DFT results

- monoclinic Al8P7As (Pm): DFT-HSE06 computed largest energy gap near the Fermi level 2.136 eV, computed E_LUMO − E_HOMO 2.136 eV
- orthorhombic Zn3Ga2Si3N8 (Cmm2), neutral zinc antisite on the gallium site (next to 2 N), 32 atoms per supercell: DFT-HSE06 (remark: doubtful) computed largest energy gap near the Fermi level 1.036 eV, net spin magnetic moment per cell 0.500 μB, largest on-site spin moment 0.217 μB
- HgZn5Se2Te4 (P3), neutral Zn vacancy (next to 1 Se and 3 Te), 36-atom cell: TPSS computed largest energy gap near the Fermi level 0.733 eV, computed E_LUMO − E_HOMO 0.000 eV
- monoclinic Sn3Ge5Se5Te3 (Pm): HSEsol computed largest energy gap near the Fermi level 0.930 eV, computed E_LUMO − E_HOMO 0.930 eV